triclinic ordered Hf₀.₇₅Zr₀.₂₅O₂ [No. 1] / r²SCAN / crystal density 9.33 g/cc / ΔE vs. competing phases 20 meV/atom / cohesive energy per atom 7.73 eV per atom
Pb7Bi4Se13 [C2/m] / HSE / calculated E_gap 0.95 eV [experiment: band gap 0.29 eV (monoclinic)]
triclinic KZr₁₂Te₁₆ [No. 2] / r²SCAN / crystal density 6.16 g/cc / ΔE vs. competing phases -9 meV/atom / cohesive energy per atom 4.74 eV per atom / density of states at the Fermi level 0.44 per eV per atom
tetragonal FePd₈ [No. 139] / a learned potential, in random cells that it relaxed and DFT didn't / chemical ordering energy from an ML potential on its own optimized structures, without DFT reoptimization 18 meV/atom